Calculated properties

formula  symmetry  case  theory  remark  result
monoclinic CdAg4Ge2S7  Cc, monoclinic  Ni_Ag defect (site 4 of 4), 1 in 8  PET-OMat-S (machine-learned potential)  -  substitution energy 0.44 eV
NaPrTiO4  P4/nmm  -  r2SCAN meta-GGA  -  density of states within about 0.4 eV of the Fermi level 0.117 states/eV per atom; spin polarisation near the Fermi level 98.73 %; largest spin moment on one atom 1.905 μB
tetragonal FeMn3Ni4  I4/mmm, tetragonal  -  mBEEF  doubtful: it includes the strain energy of another functional's geometry  energy of mixing from NiFe and NiMn in the P4/mmm structure 56.30 meV/atom
CsKZn2As2  P-3m1  (11-20) surface, 6.3 Å film  HSE12  -  electron affinity 2.38 eV
rhombohedral Sc3LaO6  R3, rhombohedral  -  r2SCAN meta-GGA  -  elastic Debye temperature 558.3 K
trigonal SnCaSr  P31m, trigonal  -  HSE06 hybrid DFT  -  calculated widest gap near the Fermi level 0.325 eV; calculated gap between filled and empty levels 0.325 eV
hexagonal GaMg2  P6_3/mmc, hexagonal  (0001) surface, 21.6 Å film  vdW-DF2  -  surface energy 0.43 J/m²
tetragonal CuNiCo  P4/nmm, tetragonal  (100) surface, 6.2 Å film  EAM (force field)  -  surface energy 2.01 J/m²
ZnInNO  Pmc21  neutral In vacancy, 32-atom cell, from the pure elements  r²SCAN+D3(BJ)  -  defect formation energy 5.89 eV
rhombohedral Pd3Pt2Y  R-3m, rhombohedral  -  vdW-DF3-opt1  -  density of states within about 0.4 eV of the Fermi level 0.805 states/eV per atom
hexagonal V2SiN2S2  P-6m2, hexagonal  -  HSE06 hybrid DFT  -  calculated band gap 0.00 eV
rhombohedral Y3LaCa3Te8  R-3m, rhombohedral  neutral V_Ca defect, 30-atom cell, from the pure elements  r2SCAN meta-GGA  -  defect formation energy 1.70 eV
tetragonal ordered Cd0.25Hg0.75Se  I-42m, tetragonal  Zn_Cd defect, 1 in 4  PET-MAD-S 1.6 (machine-learned potential)  -  substitution energy -0.13 eV
tetragonal ordered Ba0.75Sr0.25Mg  P4/mmm, tetragonal  neutral V_Mg defect (8-fold site), 32-atom cell, from the pure elements  HSE06 hybrid DFT  doubtful: it includes the strain energy of another functional's geometry  defect formation energy 0.50 eV
monoclinic In3P2As  Pm, monoclinic  -  optB88-vdW  -  calculated gap between filled and empty levels 0.095 eV
Mg4Pd3Au  R-3m  (11-20) surface, 9.0 Å film  r2SCAN meta-GGA  -  work function 4.11 eV
rhombohedral Sn4AgNi2  R-3m, rhombohedral  -  PET-OMat-S (machine-learned potential)  -  volume 20.5 Å³ per atom
BaCu2Sb2Se6  P-1  -  r2SCAN meta-GGA  -  lattice constant a 6.130 Å; lattice constant b 7.373 Å; lattice constant c 8.775 Å
monoclinic RhAsP  P2_1/c, monoclinic  -  r2SCAN meta-GGA  -  volume 16.3 Å³ per atom
TaW2Mo4  I4mm  (110) surface, 4.5 Å film  DFT (PBEsol)  -  calculated band gap 0.00 eV
rhombohedral PbMgS2  R-3m, rhombohedral  (11-20) surface, 3.9 Å film  r2SCAN meta-GGA  -  calculated smallest direct gap 3.343 eV
Zr8ZnCd3O2  P1  -  r2SCAN meta-GGA  -  energy of formation -0.91 eV per atom
Y5RuCu4  -  (110) film, about 7 Å thick  HSEsol  -  work function 3.38 eV
orthorhombic Zn5MnZrHf5  Imm2, orthorhombic  -  DFT (PBEsol)  -  density of states within about 0.4 eV of the Fermi level 0.503 states/eV per atom; energy of mixing from Zr6MnZn5 and Hf6MnZn5 in the Immm structure 2.120 meV/atom
orthorhombic AlZn2Rh3  Cmmm, orthorhombic  -  HSE06 hybrid DFT  -  calculated band gap 0.00 eV
VCrMnSi  F-43m  (110) surface, 6.0 Å film  r2SCAN meta-GGA  doubtful  work function 4.78 eV
cubic SnAuLa  F-43m, cubic  -  r²SCAN+D3(BJ)  -  volume 27.7 Å³ per atom
Zr3S2Se4  -  2D form  r2SCAN meta-GGA  -  lattice constant a 3.772 Å; lattice constant b 19.58 Å; height between the outermost atoms 3.205 Å
orthorhombic CuRu4Ta3  Pmmm, orthorhombic  neutral V_Ru defect (next to 2 Cu, 6 Ru and 6 Ta), 32-atom cell  r2SCAN meta-GGA  -  mean outward shift of the defect site's first shell of neighbours -0.035 Å; largest shift of a host atom 0.091 Å
orthorhombic MoTaS2Se2  Pmc2_1, orthorhombic  2D form, 2 layers  r²SCAN+D3(BJ)  -  cleavage energy 0.47 J/m²
orthorhombic FeCsF4  Pbcm, orthorhombic  -  PBEsol+SOC  not the ground state  largest spin moment on one atom 4.173 μB; largest orbital moment on one atom, in size 0.015 μB
tetragonal Rh2CaGe2  I4/mmm, tetragonal  Hf_Ca defect, 1 in 5  r2SCAN meta-GGA  -  lattice constant a 4.115 Å; lattice constant c 10.29 Å; mean distance from the doped site to its 16 nearest neighbours 3.216 Å; change in volume per atom -2.368 %